{"formula": "WOs3", "sg": "#194", "xc": "r²SCAN", "net magnetization [Bohr magnetons per atom]": 0.00}
{"formula": "Gd2Mg15", "sg": "#166", "xc": "PBE", "net magnetization [Bohr magnetons per atom]": 0.00}
{"formula": "Rb2MoBr6", "sg": "#225", "xc": "r2SCAN+U+rVV10", "remark": "the magnetic order is undecided", "net magnetization [Bohr magnetons per atom]": 0.22}
{"formula": "RbMnCl4", "sg": "#123", "xc": "r2SCAN+U", "net magnetization [Bohr magnetons per atom]": 0.67}
{"formula": "Ba2NbTe4", "sg": "#11", "xc": "r2SCAN+rVV10", "net magnetization [Bohr magnetons per atom]": 0.14}
{"formula": "Tl2AgMoF6", "sg": "#225", "xc": "r2SCAN+U", "remark": "the magnetic order is undecided", "net magnetization [Bohr magnetons per atom]": 0.30}
{"formula": "lutetium oxyiodide", "sg": "#38", "xc": "r2SCAN+rVV10", "net magnetization [Bohr magnetons per atom]": 0.00}
{"formula": "GdMgPd2", "sg": "#225", "xc": "PBE", "net magnetization [Bohr magnetons per atom]": 0.00}
{"formula": "LiZn2V3O8", "sg": "#12", "xc": "r2SCAN+U", "net magnetization [Bohr magnetons per atom]": 0.00}
{"formula": "CaNiC", "sg": "#131", "xc": "r²SCAN", "net magnetization [Bohr magnetons per atom]": 0.00}
{"formula": "LuMgPb", "sg": "#139", "xc": "r²SCAN", "net magnetization [Bohr magnetons per atom]": 0.00}
{"formula": "Cs2CaSbI", "sg": "#129", "xc": "optB86b-vdW", "net magnetization [Bohr magnetons per atom]": 0.00}
{"formula": "GdBiFe2O6", "sg": "#31", "xc": "r²SCAN", "net magnetization [Bohr magnetons per atom]": 0.70}
{"formula": "Ti5In3Ga", "sg": "#193", "xc": "PBE", "net magnetization [Bohr magnetons per atom]": 0.00}
{"formula": "Y2Cu6Be9Al2", "sg": "#166", "xc": "PBE", "net magnetization [Bohr magnetons per atom]": 0.00}
{"formula": "VReCl6", "sg": "#146", "xc": "r2SCAN+rVV10", "net magnetization [Bohr magnetons per atom]": 0.00}
{"formula": "MgScO(BO3)", "sg": "#12", "xc": "PBE", "net magnetization [Bohr magnetons per atom]": 0.00}
{"formula": "cesium tin fluoride", "sg": "#63", "xc": "rev-vdW-DF2", "net magnetization [Bohr magnetons per atom]": 0.00}
{"formula": "KNaAu2O4", "sg": "P2/m", "xc": "r2SCAN+rVV10", "net magnetization [Bohr magnetons per atom]": 0.00}
{"formula": "CsNiO2", "sg": "C2/m", "xc": "r²SCAN", "remark": "the magnetic order is undecided", "net magnetization [Bohr magnetons per atom]": 0.00}
{"formula": "Li2HgS2", "sg": "#139", "xc": "r²SCAN", "net magnetization [Bohr magnetons per atom]": 0.00}
{"formula": "Sc4In3Ga", "sg": "#139", "xc": "PBE", "net magnetization [Bohr magnetons per atom]": 0.00}
{"formula": "Ra2BaPtTe2", "sg": "#164", "xc": "r²SCAN", "net magnetization [Bohr magnetons per atom]": 0.00}
{"formula": "Na5OsO6", "sg": "#12", "xc": "r²SCAN", "net magnetization [Bohr magnetons per atom]": 0.00}